First-principles data

rock-salt SnTe was studied in PBEsol, where its polycrystalline longitudinal sound velocity equals 3.708 km s⁻¹, its isotropic aggregate VS equals 2.197 km s⁻¹ and its θD from the mean sound velocity equals 231.2 K. As measured, SnTe (Fm-3m) has a longitudinal speed of sound of 3.23 km/s (298 K), a transverse speed of sound of 1750 m/s, or 1.75 km/s (ultrasonic pulse echo) and a Debye temperature of 175 K (cubic NaCl, calorimetric, three-dimensional Debye fit, 50 K to room temperature). BaSrMg₂SeS₃ in Pmm2 was studied in PBEsol, where its polycrystalline longitudinal sound velocity equals 4.795 km s⁻¹, its isotropic aggregate VS equals 2.643 km s⁻¹ and its θD from the mean sound velocity equals 302.0 K. Within PET-OMAD-S (machine-learned potential), ScYAuAg in F-43m is found to have a polycrystalline longitudinal sound velocity of 3.702 km s⁻¹, an isotropic aggregate VS of 1.656 km s⁻¹ and a θD from the mean sound velocity of 202.2 K. MgCdZn2Te2S2 in P2 was studied in PBEsol, where its polycrystalline longitudinal sound velocity equals 4.077 km s⁻¹, its isotropic aggregate VS equals 2.036 km s⁻¹ and its θD from the mean sound velocity equals 230.6 K. cubic perovskite CaNbO₃ in Pm-3m was studied in MACE-MPA-0 (machine-learned potential), where its polycrystalline longitudinal sound velocity equals 7.824 km s⁻¹, its isotropic aggregate VS equals 3.801 km s⁻¹ and its θD from the mean sound velocity equals 538.4 K. PdAg₇ in Fm-3m was studied in GFN1-xTB (tight binding), where its polycrystalline longitudinal sound velocity equals 3.944 km s⁻¹, its isotropic aggregate VS equals 1.614 km s⁻¹ and its θD from the mean sound velocity equals 205.6 K. Within PBEsol, HgBe2ZnS2Se2 in Cmm2 is found to have a polycrystalline longitudinal sound velocity of 4.659 km s⁻¹, an isotropic aggregate VS of 2.466 km s⁻¹ and a θD from the mean sound velocity of 305.9 K. Within PBEsol, Sr2Ga2Al2Te5S3 in P1 is found to have a polycrystalline longitudinal sound velocity of 3.313 km s⁻¹, an isotropic aggregate VS of 1.906 km s⁻¹ and a θD from the mean sound velocity of 205.8 K. ZrMo5 in Cmmm was studied in PBEsol, where its polycrystalline longitudinal sound velocity equals 6.119 km s⁻¹, its isotropic aggregate VS equals 3.162 km s⁻¹ and its θD from the mean sound velocity equals 417.6 K. Zn3Te2O in Cmc21 was studied in PBEsol, where its polycrystalline longitudinal sound velocity equals 4.163 km s⁻¹, its isotropic aggregate VS equals 2.128 km s⁻¹ and its θD from the mean sound velocity equals 257.2 K. CaLaAuCu in F-43m was studied in PET-OMAD-S (machine-learned potential), where its polycrystalline longitudinal sound velocity equals 3.364 km s⁻¹, its isotropic aggregate VS equals 1.682 km s⁻¹ and its θD from the mean sound velocity equals 196.0 K. MgCdZn4Se4STe in P1 was studied in PBEsol, where its polycrystalline longitudinal sound velocity equals 4.180 km s⁻¹, its isotropic aggregate VS equals 2.097 km s⁻¹ and its θD from the mean sound velocity equals 242.1 K.